## C7H4I2Se in #11
r²SCAN+D3(BJ)-ATM results
E_form: 0.2 eV per atom

## HfTiNi2Si2 in #160
PBEsol+DMFT results
largest long-lived d-shell local moment in the paramagnetic state: 0.026 Bohr magnetons
maximum short-time (τ = 0) d-shell moment: 1.602 Bohr magnetons

## LaLuAl2O6 in P4/mmm, at 12 GPa
HSE06 results
ΔV/V: -4.842 %

## hexagonal ZnS, shear strain of +3.6% between the [1-100] and [11-20] directions
PET-OMAD-S+D3(BJ) (machine-learned potential) results
energy difference ΔE with respect to the unstrained lattice: 2.500 meV per atom
tangential stress: 1.194 GPa

## C5H3Cl2HgI2As in #15
LDA results
remark: doubtful
me*: 1.11 mₑ

## MgLa2FeO6 in C2/m, at 6 GPa
r2SCAN results
remark: doubtful: the run may have ended in a false, metastable or unconverged electronic or spin state
shortest Fe–neighbor distance in the first coordination shell: 1.863 Å
largest Fe–ligand distance in the first coordination shell: 1.866 Å

## Hf5CrN6 in C2/m
PBEsol+DMFT results
remark: not the ground state
largest long-lived d-shell local moment in the paramagnetic state: 2.431 Bohr magnetons
maximum short-time (τ = 0) d-shell moment: 2.731 Bohr magnetons

## YScRh2Te2 in #115
LDA results
V/N: 21 Å³ per atom

## NiRhPdGa in #216, (001) in-plane biaxial strain of -1%
LDA results
net magnetization: 0.2 μB per atom

## Sr4Ni3PdIn4 in #6
r2SCAN results
lattice constant a: 7.528 Å
lattice constant b: 4.511 Å
c: 8.373 Å
ρ_calc: 6.378 g/cc
avg. NN distance rNN: 2.863 Å
conventional unit cell angle β: 90.40 degrees

## Ta4Hf5 in #164
WC results
DOS near EF (about ±0.2 eV): 1.319 states/eV per atom

## Ag2TiWO6 in R3
HSE06 results
ρ_calc: 6.891 g/cc
avg. NN distance rNN: 1.964 Å
lattice constant a: 5.215 Å
c: 16.68 Å
average Ti-site bond length (6 nearest neighbors): 1.975 Å